Computed values

Compound & Space group & System & Theory & Remark & Result \\
\hline
rhombohedral intermetallic NiSn$_{2}$ & R$\bar{3}$m & in the AuSn$_{2}$ lattice & DFT-PBEsol & - & density of states within about 0.2 eV of the Fermi energy 0.539 states/eV per atom \\
trigonal ordered Cd$_{0.75}$Hg$_{0.25}$BiAs & P3m1 & - & DFT-PBEsol & - & density of states within about 0.4 eV of the Fermi energy 0.407 states/eV per atom; G$_{H}$ 18.29 GPa; polycrystalline Young's modulus (Hill) 48.34 GPa; C$_{11}$ 76.80 GPa; C$_{12}$ 24.86 GPa; C$_{13}$ 36.17 GPa \\
trigonal Au$_{2}$TiF$_{6}$ (gold titanium fluoride) & P$\bar{3}$1m & - & PET-MAD-S 1.6+D3(BJ) (machine-learned potential) & without LO-TO splitting & ω$_{max}$(Γ) 618 cm-1 \\
tetragonal intermetallic MgSc$_{2}$Sn & P4/mmm & - & SG4 & without LO-TO splitting & ω$_{max}$(Γ) 276 cm-1 \\
Au2Ga2SSe3 & C2 & - & SevenNet-0 (machine-learned potential) & - & softest optical mode frequency at q = 0 (negative if unstable) 23.19 cm-1 \\
YCo2Ag & P4/mmm & - & DFT (LDA) & - & formation energy from the elements 0.1 eV per atom \\
rhombohedral CuScTe$_{2}$ (copper scandium telluride) & R3m & - & DFT-HSE06 & - & softest optical mode frequency at q = 0 (negative if unstable) 24.85 cm-1 \\
tetragonal intermetallic Sc$_{3}$CoIn$_{2}$ & P4/mmm & +2.4% (110) biaxial strain & BEEF-vdW & - & atomic volume 21 A^3/atom \\